First-principles data

compound  symmetry  case  method  remark  relaxation energy in charge state 0, from the equilibrium geometry of charge state -1 [eV]  dimensionless Huang–Rhys coupling constant S for the defect relaxing in charge state 0 from its charge -1 geometry  1D effective phonon energy ħΩ, charge 0, 0/-1 CCD [meV]  1D effective phonon energy ħΩ, charge -1, 0/-1 CCD [meV]  spectral width of the emission at T = 0 K (h⁺ capture, initial q = -1) [eV]
cubic Sc2O3  Ia-3  aluminum dopant on a scandium site (Al_Sc), on Sc bonded to 6 O at 2.12 Å on average, magnetization 0 μB per cell at charge 0 and 1 μB per cell at charge -1  HISS  such values missed their lab check  1.41  28  46  43  0.66